Computed values

formula, symmetry, system, method, remark, result
Al1 Ga1 N2, Pmc2_1, interstitial aluminum (Al_i), HSE06, -, (+3/+1) transition level above the valence band 2.64 eV; (+3/+1) transition level below the conduction band 1.74 eV; (+1/0) donor level above the valence band 3.86 eV; donor ionization energy (+1/0) 0.51 eV; acceptor ionization energy (0/−1) 4.04 eV; (0/−1) acceptor level below the conduction band 0.34 eV
Ba3Mg4Zn4, I-43m, -, r2SCAN, -, magnitude of the Mg quadrupole coupling constant 2.17 MHz; highest nuclear quadrupole resonance frequency of magnesium 0.652 MHz; Zn-site V_zz -3.39 ×10²¹ V/m²; magnitude of the Zn quadrupole coupling constant 9.99 MHz; highest nuclear quadrupole resonance frequency of zinc 3.00 MHz
I2 Os1 Th2, R-3m, -, r2SCAN+rVV10, -, Os-site V_zz -17.7 ×10²¹ V/m²; asymmetry parameter η of the Os EFG tensor 0.00
corundum-type In2O3, R-3c, "Sn on In's site, in the growth that favours it most", r2SCAN with HSE06 band edges, "further charges may be stable; Its formation energy is below zero at every Fermi level, so either the crystal takes up this defect in bulk, or a competing phase that would limit it isn't listed", defect formation energy of the +1 charge state for E_F at the valence band edge -3.15 eV; defect formation energy of the 0 charge state for E_F at the valence band edge -0.43 eV
SrAgAuGa2, Imm2, -, r2SCAN, -, Au-site V_zz 20.4 ×10²¹ V/m²; asymmetry parameter η of the Au EFG tensor 0.20; magnitude of the Au quadrupole coupling constant 270 MHz; highest nuclear quadrupole resonance frequency of gold 136 MHz
Al3 Co8 Ge1 Mn4, R-3m, -, r2SCAN + SOC, -, MAE/V -0.056 MJ/m³; magnetic anisotropy energy (MAE) -0.0053 meV per magnetic atom
Ir2 Ni1 Pt1, P4mm, -, r2SCAN + SOC, -, m_orb(Ni) for M ∥ c 0.029 μB; Ni orbital moment for magnetization along the a axis 0.011 μB
Lu2WO6 (001)/Cu2HgGeS4 (110), -, -, r2SCAN+rVV10, -, interfacial work of separation 0.69 J m⁻²
CdPtSbO6, P-31c, -, HSE06, -, theoretical energy band gap 0.4 eV
Y4AuC2Sb, P-6m2, 197Au Mössbauer spectrum, r2SCAN, -, nuclear quadrupole splitting of Au 3.22 mm/s; Au-site V_zz 30.4 ×10²¹ V/m²; asymmetry parameter η of the Au EFG tensor 0.00
Al1 Cr2, I4/mmm, "neutral vacancy on the aluminum sublattice (VAl), Al-rich", r2SCAN, ends as Cr on Al's site beside a vacancy of Cr, formation energy 2.0 eV
Ni1 S5 Ta2, Cmcm, holes in the valence band, r2SCAN + SOC, "The undoped crystal's own electrons and holes change the coefficient by 10 μV/K or more up to 10²⁰ per cm³ at 300 K, up to 10²⁰ at 600 K and up to 10²¹ at 900 K, and the second set's often at heavier doping and lower temperature too. Those values, of which some even have their sign reversed, hang on the gap, and on giving electrons and holes the same relaxation time. r2SCAN usually makes a gap too narrow. HSE06 gives these bands a gap of 0.46 eV", maximum power factor per unit relaxation time (PF/τ) at 900 K 2.8 ×10¹⁰ W/(m K² s)